{"formula": "amorphous InGaZnO4", "case": "In atom (bonded to 6 O; 2.62 Å from the defect) at interstitial H (charge +1; as a hydroxyl; nearest metals In at 2.4 Å, In at 2.6 Å, Ga at 2.9 Å, In at 3.0 Å and Ga at 3.1 Å)", "xc": "HSE06 on r²SCAN geometries", "remark": "such values missed their lab check, which had only other elements; a learned potential made the glass", "¹¹⁵In nuclear quadrupole coupling constant (C_Q) [MHz]": -217}